| compound | system | theory | remark | absolute IR intensity A per cell (E ∥ surface, both directions summed) [km/mol] |
|---|---|---|---|---|
| otherwise H-covered Si(110) | band of the rock of SiH3 bonded to Ge (mixed with the rock of SiH3 bonded to Si; 2 modes per cell) at the reacting site after the step Si2H6(g) → SiH3* + SiH3* (at two bonded surface atoms (bare Si and bare Ge)), 1.3 nm² cell | PBEsol | not checked against measurements; the product may have lower forms; rough, from few k-points | 0.5 |